TASK on r2SCAN+rVV10 geometries predicts that 2H-WS2:Ta (P63/mmc, 12.5% W-site substitution, [Ta] = 2.3×10²¹ cm⁻³) (non-SOC calculation, bulk layered phase, ordered array of charge-neutral dopants, undoped lattice constants from r2SCAN+rVV10) (remark: not checked against measurements) has a free-hole count per dopant of 1.

HSE06 gives Zn on Ga's site in beta-Ga2O3 (C2/m) (charge 0, spin 1/2, on the Ga site with 4 O at a mean 1.84 Å, about Cs symmetry, nucleus: Ga with 6 O at 1.88 to 2.10 Å, 4.35 Å from the atom with the most spin, mean of 2 alike) (remark: the isotropic part lacks core polarization) a ⁶⁹Ga isotropic hyperfine coupling of -3.38 MHz and a b(⁶⁹Ga) (axial hf term, A∥ = a + 2b) of 0.28 MHz.

r2SCAN predicts that Mo (Im-3m) (isotropic in-plane tensile strain, (111) orientation, out-of-plane lattice spacing optimized) has a min. phonon freq. (4% biaxial strain, small-supercell q-points, excl. Γ acoustic modes, imaginary if < 0) of 2.74 THz.

HSE06 on r2SCAN geometries predicts that a Ga atom (bonded to 5 O at 1.90 to 2.00 Å) in non-crystalline InGaZnO4 (pristine, quenched model 2) (remark: such values missed their lab check; a learned potential made the glass; the sign means little, as η is near 1) has a ⁷¹Ga quadrupolar coupling constant C_Q of 10.4 MHz.

r2SCAN predicts that an additional F atom in a-Ru50Ta50 (single structural model, most stable position, neighboring tantalum atoms at 2.12, 2.17, 2.21 and 2.23 Å, no zero-point correction) (remark: not checked against measurements; a learned potential made the glass) has an energy of solution per solute atom at the most favorable site with respect to gas-phase F2 of -2.07 eV.

r2SCAN+rVV10 gives initially clean m-HfO2(-111) after O → 2 Br exchange at 0.8 O sites per nm² (cell area 1.31 nm²) a number of broken back bonds per cell of 0.0.

RPBE//r2SCAN+rVV10 predicts that the reaction O(surface) + 2 HCl(g) → 2 Cl(surface) + H2O(g) on SiO2(0001) α-quartz slab, initially clean with siloxane termination, following replacement of oxygen by chlorine (2.8 O nm⁻², 2 Cl for each) (cell area 1.44 nm²) (remark: not checked against measurements; a rebuilt layer, which a real surface needn't reach) has a cumulative average reaction energy up to this coverage, starting from zero of 0.38 eV and an average reaction energy from 1.4 per nm² to this coverage of 0.44 eV.

transition-state theory on optB88-vdW//r2SCAN+rVV10 (no better than guessing on published processes) gives the initial uptake of (ethylcyclopentadienyl)(pyrrolyl)ruthenium with no inhibitor on model Cu native oxide (Cu2O(100), [μ-OH] = 5.6 nm⁻²) vs. a-SiO2 ([OH] = 4.1 nm⁻²) (precursor pressure of 10 Pa) (remark: r2SCAN+rVV10 missed its lab check on sticking probabilities; first steps on ideal surfaces, not a film's selectivity; one patch of a glass that a learned potential made; the limits are for a further step that takes 1 s or no time; the slab has a lower form; this approach missed its lab check on selectivity; uptake on SiO2 is rough; uptake on oxidised Cu may be too high) a lower end of the estimated range of log10 of the oxidised Cu versus SiO2 uptake-rate ratio at 250 °C of -6.8 and an upper bound on log10(rox-Cu/r_SiO2) at 250 °C of -4.4.

r2SCAN gives the hexagonal stacking band of 4 layers on (111) in AlAs (F-43m) (both interfaces combined) an excess volume per unit fault area, ΔV/A of 0.048 angstrom and a potential energy offset for electrons across the fault, cation-face side minus anion-face side of 0.098 eV.

r2SCAN predicts that a free-standing 1.83 nm thick (111) film of W (Im-3m) (20 atomic layers) has a relaxed d_1,2 (top layer = 1) of 0.722 angstrom, a relaxed d_2,3 (top layer = 1) of 0.703 angstrom and a relaxed d_3,4 (top layer = 1) of 1.063 angstrom.

rev-vdW-DF2 predicts that a 5-layer stack of WSe2 in AbA BcB CaC BcB CbC stacking (site order: bottom to top, uppercase = anion) (remark: not checked against measurements) has a VBM relative to the vacuum level above of -5.066 eV and an EC − E_vac,top of -4.017 eV.

r2SCAN predicts that a Si dopant on a Ru site in RuAl (Pm-3m) (remark: not checked against measurements) has a defect formation energy relative to the lowest-energy Si site at the Ru-rich limit where a native defect becomes spontaneous of 2.92 eV, a defect formation energy relative to the lowest-energy Si site at the Al-rich limit where a native defect becomes spontaneous of 1.03 eV and a formation energy relative to the most stable Si site, at the midpoint of the chemical potential range of 1.98 eV.

r2SCAN+rVV10 predicts that antipolar orthorhombic (Pbca) HfO2 with Ta on 3.12% of the cation sites and N on 1.56% of the anion sites (stress-free, one quasi-random Hf31TaO63N cell) has an effective coordination of Ta atoms of 6.8, a mean bond length at Ta sites of 2.067 angstrom, an effective coordination of Hf atoms of 6.9, a mean bond length at Hf sites of 2.135 angstrom, an effective coordination of N atoms of 3.8 and a mean bond length at N sites of 2.102 angstrom.

harmonic transition-state theory on rev-vdW-DF2 gives the reaction Mo((CH3)3CN)2(N(CH3)2)2(NH)* → Mo((CH3)3CN)2(N(CH3)2)2* + NH* on Mo/N-terminated β-Mo2N(001) (remark: this method missed its lab check on barriers) a base-10 logarithm of the forward reaction rate constant in s⁻¹ at 200 °C of 7.7, a base-10 logarithm of the forward reaction rate constant in s⁻¹ at 300 °C of 8.7, a base-10 logarithm of the forward reaction rate constant in s⁻¹ at 400 °C of 9.4 and a base-10 logarithm of the per-site reverse rate constant in s⁻¹ at 300 °C and unit coverages of -4.1.

r2SCAN + harmonic transition-state theory gives an N dangling bond (backed by three Ga) near the interface of Al2O3 on Al0.25Ga0.75N(0001) (1.0 Å into the Al0.25Ga0.75N from interface 2, the N face, (000-1), of Al0.25Ga0.75N against Al2O3, total charge 0, reaction: N-H + H′2 → N-H′ + HH′) (remark: one path at one site in one model; only H's modes are counted, with one too many at the saddle; no tunnelling; not checked against measurements) a forward H/D kinetic isotope effect at 125 °C of 2.0, a forward H/D kinetic isotope effect at 400 °C of 1.5, a hydrogen-to-deuterium isotope effect on the backward reaction rate at 125 °C of 2.0 and a hydrogen-to-deuterium isotope effect on the backward reaction rate at 400 °C of 1.5.

HSE06-D3(BJ)//r2SCAN+rVV10 gives the reaction NMe3 → C3H9N* (in which the surface's N-Si bond parts; NMe3 = trimethylamine) on amorphous Si3N4 surface with 4.3 NH2 nm⁻² and 4.3 NH nm⁻² (supercell area of 1.16 nm²) (remark: r2SCAN+rVV10 missed its lab check on barriers; its edge-sharing tetrahedra may be unusually reactive; one patch of a glass that a learned potential made; the slab has a lower form) an activation barrier relative to the adsorbed state of 1.33 eV and a transition-state energy relative to the separated reactants of 0.71 eV.

optB88-vdW//rev-vdW-DF2 gives the reaction dmbd* + O* → CH3C(CH)C(CH2)CH3* + OH* on Ru(10-11) (dmbd: 2,3-dimethylbutadiene) (remark: not checked against measurements) a reaction energy for separately adsorbed reactants and products of 0.28 eV.

RPBE predicts that CaAg2Ge2 (I4/mmm) (remark: not checked against measurements) has a (ρ₀λ)_a, constant mean free path of 19.8 ×10⁻¹⁶ Ω m², a ρλ along the c axis at constant λ of 11.4 ×10⁻¹⁶ Ω m² and a directionally averaged resistivity–mean free path product, constant-λ approximation of 15.9 ×10⁻¹⁶ Ω m².

RPBE//rev-vdW-DF2 predicts that CHCO* dissociation to CHC* + O* at the (0001) surface of cobalt has an intrinsic activation energy of the surface step, from the adsorbed reactant of 1.63 eV.

r2SCAN-D4//ωB97X-D3(BJ) gives the gas-phase dissociative electron attachment e⁻ + MoOCl(NMe2) → MoO(NMe2)⁻ + Cl (remark: not checked against measurements; a ground state's spin is unsure) a thermochemical threshold at 0 K of 3.88 eV.

scalar-relativistic LDA predicts that a neutral Cu atom interacting with a neutral Ru atom in vacuum (lowest-energy state found, zero impact parameter, as a function of c.m. collision energy) (remark: not checked against measurements) has a minimum internuclear distance at a collision energy of 1000 eV of 0.606 angstrom and a minimum internuclear distance at a collision energy of 3000 eV of 0.4332 angstrom.

PBE0-D3(BJ)//ωB97X-D3(BJ) predicts that the gas-phase dissociative ionization e⁻ + Rh(C5Me5)(cod) → Rh(C5Me5)⁺ + cod + 2 e⁻ (cod: 1,5-cyclooctadiene) (remark: not checked against measurements) has a thermochemical threshold at 0 K of 9.34 eV.

ωB97X-D3(BJ) predicts that the gas-phase addition pathway from MoO2F2 + SiH4 to MoO(SiH3)(OH)F2 has a ΔS‡(298 K, 1 bar) relative to separated reactants on the singlet surface of -135.4 J/(mol K) and a ZPVE term in the enthalpy barrier for the singlet channel with respect to infinitely separated reactants of -0.2 kJ/mol.

HSE06 predicts that monoclinic (P21/c) ZrO2 with Y on 6.25% of the cation sites and F on 3.12% of the anion sites (stress-free, one quasi-random Zr30Y2O62F2 cell) (remark: not checked against measurements) has a calculated energy band gap (counting any defect levels) of 5.4 eV.

r2SCAN + transition-state theory with r2SCAN vibrations gives Al3V (I4/mmm) (0.2 at% V above stoichiometry, D0_22 (tI8) polymorph) (remark: this method missed its lab check on diffusion in compounds; uses lower magnetic states in which it wasn't relaxed; a lower path may exist) a diffusion activation energy Q of V in the c direction at 300 °C (net atomic transport, not tracer) of 2.74 eV, a log10 D_V (cm²/s) at 100 °C, ∥ c, net transport, not tracer of -40.3, a log10 D_V (cm²/s) at 300 °C, ∥ c, net transport, not tracer of -27.4, a log10 D_V (cm²/s) at 400 °C, ∥ c, net transport, not tracer of -23.8, a pre-exponential factor of the net-transport (non-tracer) diffusion coefficient of V along the c axis of 0.0005 cm²/s and an activation volume for net-transport (non-tracer) diffusion of V along the c axis of 1.05 atomic volumes.

r2SCAN+rVV10 predicts that the (010) 180° domain wall in orthorhombic Pca21 Hf0.5Zr0.5O2 (with the tetragonal pattern kept and the polar layers shifted by half a cell, cations ordered in planes that alternate along c, at +2% biaxial strain across the polar axis) (remark: not checked against measurements) has a DW energy of 267.9 mJ/m², a barrier for rigid one-step wall motion, O staying in its cation tetrahedron of 16.4 mJ/m², a critical field for rigid domain-wall motion at 0 K with oxygen remaining in its cation tetrahedron of 1.5 MV/cm, a ΔP across the domain wall with O confined to its cation tetrahedron of 92.3 μC/cm2 and an expansion normal to the domain wall of 9 pm.

DD-r2SCAN predicts that N on the Al site in wurtzite AlN (spin state with total moment 1 μB for defect charge -1 and 2 μB for defect charge -2) (remark: one vibration describes it poorly; such values missed their lab check) has a Huang–Rhys factor S for relaxation in charge state -1 from the geometry of charge state -2 of 17, an effective phonon energy ħΩ in charge state -1, along the -1/-2 configuration coordinate of 71 meV, an effective phonon energy ħΩ in charge state -2, along the -1/-2 configuration coordinate of 35 meV and a PL band width W(0 K) for hole capture by the -2 state of 0.44 eV.

DD-r2SCAN gives interstitial N in HfZrO4 (Pc) (alloy with ordered site occupancies, energetically preferred defect structure taken separately for each charge) (remark: not checked against measurements) an algebraically smallest eigenvalue of Pij, the elastic dipole tensor, in the -1 charge state with EF at the valence-band edge (positive if the crystal expands) of 3.7 eV, a middle of the three eigenvalues of the elastic dipole P, charge state q = -1, Fermi level pinned at the VBM, P > 0 for expansion of 5.4 eV and a maximum eigenvalue of the elastic dipole tensor Pij for q = -1 and EF = E_VBM (positive = expansive) of 12.3 eV.

HSE06 on r2SCAN geometries (VASP) predicts that Zn_In at the (111) intrinsic stacking fault in InSb (F-43m) (net charge -1, measured from its energy in the bulk on whichever side of the polar fault is lower in energy) (remark: not checked against measurements; uncertain by about 0.005 eV from the potential step across the fault) has a segregation energy in a hexagonally stacked layer 0.5 Å from the fault centre towards the cation face of 0.031 eV, a relative defect energy ΔE at a hexagonal (h) site 3.3 Å from the fault mid-plane towards the anion-polar face of 0.013 eV and a site energy at 4.3 Å from the fault center toward the cation face (cubic stacking) of 0.014 eV.

RPBE ΔSCF on r2SCAN+rVV10 geometries predicts that a surface Si atom (bonded to 3 Co and 2 Si, and to Cl and Mo of the adsorbate; 0.1 Å above the adsorbate-free surface's top heavy atom) beside intact adsorbed MoO2Cl2 on clean Si-Co-Si trilayer-terminated CoSi2(111) (adsorbed at a surface density of 0.91 × 10¹⁴ per cm²) (remark: its lab check passed, but had no case like this; partly dissociated, with a bond stretched by over 18%) has a Si 2p3/2 core-level binding energy (CLBE, Fermi-level reference, aligned to one measured peak) of 99.76 eV and an EB(Si 2p3/2) − EB(substrate Si 2p3/2) of 0.26 eV.

r2SCAN + T-matrix and Boltzmann transport gives interstitial Ni in zinc blende GeSi (modeled as ordered, uncharged defect) (remark: this method missed its lab check; the real, disordered material conducts heat much less well; rough, as an atom is too loosely held to be harmonic) a kL (300 K, defect conc. 1e17 cm⁻³) of 127 W/(m·K), a kL (300 K, defect conc. 1e18 cm⁻³) of 122 W/(m·K), a 300 K lattice thermal conductivity at a defect density of 1E19 cm-3 of 101 W/(m·K), a lattice contribution to the thermal conductivity at 300 K with 1 × 10²⁰ defects per cm³ of 54.4 W/(m·K) and a κL at 300 K with 1 × 10²¹ defects/cm³ of 21.5 W/(m·K).

PBE0-D3(BJ)//ωB97X-D3(BJ) predicts that the reaction NiO(OH)(g) + e⁻ → NiO⁺(g) + OH⁻(g) + e⁻ (remark: not checked against measurements) has a thermochemical threshold at 0 K of 11.00 eV.